Calculated properties

r2SCAN meta-GGA predicts that the pyrite-type CdS2(100) surface has a surface formation energy of 0.3 J m⁻².
r2SCAN meta-GGA gives orthorhombic SnCu2Tl2Te4 (Fmm2, #42) a calculated E_g of 0.3 eV.
r²SCAN+rVV10 gives Ba8Ag7PbTe8F8 (I-4m2) (remark: the magnetic order is undecided) a maximum atomic magnetic moment μ_max of 0.14 μ_B, a magnetic polarization J of 0.01 T and an absolute spin polarisation at the Fermi level of 100 %.
r²SCAN+U gives the point defect V_{O} (q = 0) in monoclinic MnSiO3 (P2_1/c, #14) (O-rich) a defect formation energy of 5.8 eV.
HSE06 hybrid DFT predicts that Nd2SiP (Cmcm) (remark: 4f moments left out) has a total magnetic moment per atom of 0.0 μB per atom.
HSE06 hybrid DFT predicts that Mg2Cd3Se5 (Cmc21) has a calculated direct gap E_g^dir of 2.35 eV, a volumetric mass density of 4.65 g/cm³ and an E_hull (compound itself excluded from the hull) of 2 meV per atom.
r2SCAN meta-GGA gives Sc2Co3Be (R-3m) a volume of 13 Å³/atom.
r2SCAN meta-GGA predicts that the (210) surface of HfZrSb (Pnma) has a DFT-r2SCAN adsorption energy of atomic fluorine of -2.783 eV.
r²SCAN+rVV10 gives cubic SnSc3N (Pm-3m, #221) an enthalpy of formation of -1.3 eV/atom.
the study of a defect (r²SCAN, along one configuration coordinate) gives the point defect Si_{V} in monoclinic V4SnO12 (C2, #5) a Huang-Rhys factor of the defect of 14.1 and a RT width of the acceptor PL band of 0.668 eV.
r2SCAN meta-GGA predicts that orthorhombic Ce2Ba4O7 (Cmce, #64) has a total magnetic moment per atom of 0.0 μB per atom.
r2SCAN meta-GGA predicts that orthorhombic GaGdO3 (Pnma, #62) has an elongation of the Wulff polyhedron of 1.07, a Wulff shape flatness of 1, a relative area of the most exposed facet family in the Wulff construction of 57 %, a weighted surface energy of the Wulff shape of 1.416 J m⁻², a formation energy E_f of 5 nm NPs of -2.811 eV/atom and an ECS sphericity of 0.93.
r²SCAN+rVV10 gives the tetragonal SnHgNa2Te4(110) surface (I-4, #82) a surface formation energy of 0.3 J m⁻².
r2SCAN meta-GGA predicts that orthorhombic Mg3CaO4 (Cmmm, #65) has a shear modulus of 108 GPa and a modulus of elasticity of 262 GPa.
HSE06 hybrid DFT gives triclinic Ga4Cu3AgTe8 (P1, #1) a calculated E_g of 1.3 eV.
r2SCAN meta-GGA gives orthorhombic MnTi2Hf (Immm, #71) a formation energy of the most stable exchange antisite pair of 0.27 eV.
r2SCAN meta-GGA gives LaScNiP2 (P-3m1) an enthalpy of formation of -1.5 eV/atom.
r2SCAN meta-GGA gives ZrTaN3 (Ibca) a compression modulus of 258 GPa.
r2SCAN meta-GGA predicts that the tetragonal Al2VTi(102) surface (P4/mmm, #123) has an electron work function of 4.4 eV.
HSE06 hybrid DFT predicts that monoclinic Nb2OF8 (C2/m, #12) has a calculated E_g of 4.8 eV.
rev-vdW-DF2 predicts that the monoclinic ScTeSe4(20-1) surface (C2/m, #12) has a surface formation energy of 0.3 J m⁻².
r²SCANh predicts that M'-TaLuO4 (P2/c, #13) has a calculated E_g of 5.6 eV.
r2SCAN meta-GGA gives the (11-23) surface of La2Ni3Ir (R-3m) (no spin) an electron work function of 2.5 eV.
r2SCAN meta-GGA gives triclinic PdNi7Si8 (P-1, #2) a volume of 12 Å³/atom.
r2SCAN meta-GGA gives hexagonal ordered InTe0.5Se0.5 (P-6m2, #187) an optical dielectric constant calculated with r2SCAN of 8.44.
HSE06 hybrid DFT gives Ag2HfTe3 (C2/m) a calculated E_g of 1.1 eV.
r2SCAN meta-GGA gives Hf2BeB3 (Pmm2) (remark: 72% if the elements aren't told apart) a relative area of the most exposed facet family in the Wulff construction of 48 %.
r²SCAN+U predicts that monoclinic Cu8Sr15BaO24 (C2, #5) has a total magnetic moment per atom of 0.0 μB per atom.
GW (G0W0@r²SCAN) gives Si(CN2)2 (Pn-3m) (start: r²SCAN) a calculated E_g of 7.0 eV.
r2SCAN meta-GGA predicts that the monoclinic La11Y12SbO48(11-1) surface (Cm, #8) (remark: may be polar) has a surface formation energy of 0.9 J m⁻².
r2SCAN meta-GGA predicts that orthorhombic ordered Zr0.5Ti0.5Si (Pmn2_1, #31) has a compression modulus of 151 GPa.
r²SCAN+rVV10 predicts that monoclinic Zn2BO4H (P2_1, #4) has a shear modulus of 22 GPa and a modulus of elasticity of 55 GPa.